Simulation summary

alpha-Si₃N₄, Ga atom occupying a Si lattice site, Wyckoff position 6c, coordinated by 4 N at an average distance of 1.73 Å by r2SCAN → minimum Ga–N interatomic distance in charge state 0 1.84 Å, distance of the Ga atom from the lattice site, charge 0 0.06 Å, minimum Ga–N interatomic distance in charge state -1 1.85 Å, distance of the Ga atom from the lattice site, charge -1 0.03 Å